Simulation summary

According to DFT-r2SCAN, Ga₂ZnMg₂ in Amm2, orthorhombic has an atomic volume of 17.9 A^3/atom.